formula & case & method & remark & result \\
\hline
Σ3 (110) twist grain boundary in CsCl-type RuAl & - & DFT-r2SCAN & - & largest interstitial void radius, measured to the nearest nucleus 1.88 Å \\
(120) twin grain boundary in MnP-structure NiSi & - & DFT-r2SCAN & - & largest interstitial void radius, measured to the nearest nucleus 2.08 Å \\
Σ3 (111)[1-10] symmetric tilt grain boundary in CsCl-type RhAl & - & DFT-r2SCAN & - & largest interstitial void radius, measured to the nearest nucleus 2.08 Å \\
(430) symmetric tilt boundary with a Σ25 misorientation about [001] in BCC niobium & - & DFT-r2SCAN & may depend on the cell's size & largest interstitial void radius, measured to the nearest nucleus 2.07 Å \\
the Σ39 (752)[-111] symmetric tilt grain boundary in bcc W & - & DFT-r2SCAN & - & largest interstitial void radius, measured to the nearest nucleus 2.17 Å \\
the asymmetric 38.8° grain boundary (-8 -11 10)/(16 -5 -2) (Σ95) in fcc Ir & - & DFT-r2SCAN & - & largest interstitial void radius (void center to nearest nucleus) 2.23 Å \\
the Σ33 (225)[1-10] symmetric tilt grain boundary in fcc Ag & - & DFT-r2SCAN & a lower structure may exist; may depend on the cell's size & largest interstitial void radius, measured to the nearest nucleus 2.21 Å \\
twin boundary on (131) in the C54 phase of TiSi2 & a shortest, c longest & DFT-r2SCAN & - & largest interstitial void radius, measured to the nearest nucleus 1.89 Å \\
(11-21) twin grain boundary in WC-structure TaN & - & DFT-r2SCAN & - & largest interstitial void radius, measured to the nearest nucleus 1.85 Å \\
(42-63) twin grain boundary in WC-structure MoP & - & DFT-r2SCAN & - & largest interstitial void radius, measured to the nearest nucleus 2.30 Å \\
Σ29 (520)[001] symmetric tilt grain boundary in rock-salt TiN & - & DFT-r2SCAN & - & largest interstitial void radius, measured to the nearest nucleus 2.31 Å \\
the Σ29 (423)[11-2] symmetric tilt grain boundary in diamond-cubic Si & - & DFT-r2SCAN & - & largest interstitial void radius, measured to the nearest nucleus 2.79 Å \\
the Σ43 (761)[-111] symmetric tilt grain boundary in bcc Mo & - & DFT-r2SCAN & - & largest interstitial void radius, measured to the nearest nucleus 2.02 Å \\
hcp Hf (10-11)[1-210] symmetric tilt grain boundary & - & DFT-r2SCAN & - & largest interstitial void radius, measured to the nearest nucleus 2.23 Å \\
Σ9 (111)/(-1-15)[1-10] asymmetric tilt grain boundary in fluorite NiSi2 & - & DFT-r2SCAN & a lower structure may exist & largest interstitial void radius, measured to the nearest nucleus 2.44 Å \\